When a neutral Fe vacancy (8-fold site) in VFe4Al3 in P4/mmm (32-atom cell) is calculated with BEEF-vdW (remark: doubtful), the net spin moment of the cell is 4.505 μB. When an indium atom occupying a ruthenium lattice site in SrRu₂O₆ in P-31m, no. 162 (with 16.7% indium) is calculated with MS1 (remark: doubtful: the moment doesn't fit the electron count, so bands are partly filled on this k-mesh), the net spin moment of the cell is 1.121 μB and the largest spin moment on one atom is 1.632 μB. When a lead atom occupying an indium lattice site (site 1 of 2) in In₂Ga₂SeTe₃ in P3m1, no. 156 (1 out of 8) is calculated with OFR2 (remark: doubtful: the moment doesn't fit the electron count, so bands are partly filled on this k-mesh), the net spin moment of the cell is 0.557 μB and the largest spin moment on one atom is 0.131 μB. We ran vdW-DF-C09 on a gold atom occupying a zinc lattice site in sanmartinite (zinc tungsten oxide) (1 out of 4) (remark: doubtful) and found that its net spin moment of the cell is 0.281 μB and its largest spin moment on one atom is 0.131 μB. We ran DFT-r2SCAN on a vanadium atom occupying a nickel lattice site in Ni₂In₃ in P-3m1, no. 164 (1 out of 12) (remark: doubtful) and found that its net spin moment of the cell is 2.944 μB. When Zn substituting for Ag in Rb5AgO2Te in P4/mmm (1 in 4) is calculated with SOGGA, the net spin moment of the cell is 0.924 μB and the largest spin moment on one atom is 0.022 μB. When a mercury atom occupying a silver lattice site in AuAgC₄N₄ in P2/c, no. 13 (1 out of 4) is calculated with DFT-PBEsol, the net spin moment of the cell is 1 μB and the largest spin moment on one atom is 0.273 μB. We ran DFT-r2SCAN on a gold atom occupying a cadmium lattice site (site 1 of 3) in Cd₃HgSe₄ in Pm, no. 6 (1 out of 12) (remark: doubtful) and found that its net spin moment of the cell is 0.250 μB and its largest spin moment on one atom is 0.058 μB. When a sulfur atom occupying a chlorine lattice site in Ag₂ClBr in I-42d, no. 122 (1 out of 8) is calculated with DFT-PBEsol (remark: doubtful), the net spin moment of the cell is 1.002 μB and the largest spin moment on one atom is 0.206 μB. When an aluminum atom occupying a lithium lattice site (site 1 of 3) in Li₇TaO₆ in R3, no. 146 (1 out of 14) is calculated with optB88-vdW, the net spin moment of the cell is 2 μB and the largest spin moment on one atom is 1.222 μB. We ran PBEsol+SOC on a phosphorus atom occupying an oxygen lattice site (next to 4 Gd) in Gd₂Sn₂O₇ (gadolinium stannate) in Fd-3m, no. 227 (1 out of 28) (remark: doubtful) and found that its net spin moment of the cell is 54.63 μB, its largest spin moment on one atom is 6.740 μB and its largest orbital moment on one atom, in size is 0.082 μB. We ran DFT-PBEsol on a neutral native vanadium interstitial in SrVZnF₆ in P312, no. 149 (cell size N_atoms = 27) and found that its net spin moment of the cell is 12 μB and its largest spin moment on one atom is 2.315 μB. When a tin atom occupying a tantalum lattice site in Zn₃Ta₂O₈ in C2/c, no. 15 (1 out of 4) is calculated with optB86b-vdW, the net spin moment of the cell is 0.999 μB and the largest spin moment on one atom is 0.220 μB. We ran HSE06+D3(BJ) on Nb substituting for V (next to 6 Se) in Hf3V2Se9Te in P3m1 (1 in 6) and found that its net spin moment of the cell is 7.342 μB and its largest spin moment on one atom is 1.866 μB. When a chromium atom occupying a tin lattice site in Ba₄PbSn₃O₁₂ in Im-3m, no. 229 (1 out of 6) is calculated with PBEsol+SOC, the net spin moment of the cell is 1.962 μB, the largest spin moment on one atom is 1.896 μB and the largest orbital moment on one atom, in size is 0.234 μB. When an iron atom occupying a tantalum lattice site (site 2 of 2) in SrTa₄O₁₁ in P6₃22, no. 182 (1 out of 8) is calculated with PBEsol+U, the net spin moment of the cell is 3.001 μB and the largest spin moment on one atom is 3.503 μB. When Sb substituting for Se in Zn4S2SeTe in I-4 (1 in 5) is calculated with DFT-PBEsol, the net spin moment of the cell is 0.946 μB and the largest spin moment on one atom is 0.195 μB. We ran vdW-DF2 on Au substituting for B (site 1 of 2) in BN in P-6m2 (12.5% Au) (remark: doubtful) and found that its net spin moment of the cell is 0.389 μB and its largest spin moment on one atom is 0.091 μB. When a tellurium atom occupying a bromine lattice site in Ca₄N₂BrI in R-3m, no. 166 (1 out of 4) is calculated with EV93 (remark: doubtful: the moment doesn't fit the electron count, so bands are partly filled on this k-mesh), the net spin moment of the cell is 0.738 μB and the largest spin moment on one atom is 0.111 μB. We ran optPBE-vdW on a neutral lanthanum antisite on the lithium site (site 2 of 3) in Li₃LaAt₆ in C2, no. 5 (cell size N_atoms = 30) and found that its net spin moment of the cell is 2.002 μB and its largest spin moment on one atom is 0.440 μB. We ran DFT (LDA) on a neutral Zr interstitial in ZrSnS3Se in Pmn21 (24-atom cell) (remark: doubtful) and found that its net spin moment of the cell is 0.428 μB and its largest spin moment on one atom is 0.059 μB. We ran DFT-PBEsol on the neutral fluorine vacancy in Cs₃H₂F in P-3m1, no. 164 (cell size N_atoms = 24) and found that its net spin moment of the cell is 0.999 μB and its largest spin moment on one atom is 0.022 μB. We ran DFT-PBEsol on a hafnium atom occupying a zinc lattice site in LiNbO3-type zinc metatitanate in R3c, no. 161 (1 out of 8) and found that its net spin moment of the cell is 2 μB and its largest spin moment on one atom is 0.275 μB. We ran DFT-PBEsol on a neutral native phosphorus interstitial in CaGeP₂O₈ in C2/c, no. 15 (cell size N_atoms = 48) and found that its net spin moment of the cell is 1 μB and its largest spin moment on one atom is 0.242 μB. We ran DFT-r2SCAN on Mn substituting for Ti in MgTi2O4 in Fd-3m (6.25% Mn) (remark: doubtful) and found that its net spin moment of the cell is 10.77 μB and its largest spin moment on one atom is 4.305 μB. We ran DFT-PBEsol on a neutral germanium antisite on the vanadium site in SrGeV₂O₈ in P-3, no. 147 (cell size N_atoms = 36) and found that its net spin moment of the cell is 1 μB and its largest spin moment on one atom is 0.423 μB. We ran DFT-r2SCAN on a neutral Cr-on-Sb antisite in CrMnSb2O8 in Cmmm (24-atom cell) (remark: not the ground state) and found that its net spin moment of the cell is 15 μB and its largest spin moment on one atom is 3.038 μB. We ran DFT-r2SCAN on an antimony atom occupying a cadmium lattice site (site 5 of 5) in Cd₅Zn₃S₆Te₂ in R3m, no. 160 (1 out of 15) and found that its net spin moment of the cell is 1 μB and its largest spin moment on one atom is 0.324 μB. When a zinc atom occupying a lithium lattice site in Li₂VF₆ in P4₂/mnm, no. 136 (1 out of 8) is calculated with WC, the net spin moment of the cell is 5 μB and the largest spin moment on one atom is 1.236 μB. When C substituting for O in HfSiO4 in I41/amd (1 in 24) is calculated with DFT-r2SCAN, the net spin moment of the cell is 2 μB and the largest spin moment on one atom is 0.781 μB. When an arsenic atom occupying a sulfur lattice site in MgS (magnesium sulphide) in P4₂/mnm, no. 136 (1 out of 16) is calculated with DFT-r2SCAN, the net spin moment of the cell is 0.999 μB and the largest spin moment on one atom is 0.349 μB. We ran DFT-r2SCAN on F substituting for O in NiC4N2H8O4 in C2/m (1 in 8) and found that its net spin moment of the cell is 5 μB and its largest spin moment on one atom is 1.676 μB.